1. 4H-SiC (space group P63mc), C on Si's site next to interstitial C, 4H polytype, charge +1, spin 1/2, on the quasi-cubic site of Si, about Cs symmetry, nucleus: C with 1 C at 1.47 Å and 3 Si at 1.92 to 2.04 Å, 2.41 Å from the atom with the most spin: PBEsol on HSE06 geometries carbon-13 contact hyperfine coupling 30.9 MHz, ¹³C anisotropic hyperfine parameter b (A∥ = a + 2b) 2.20 MHz, Voronoi atomic spin population ρ 0.020 electrons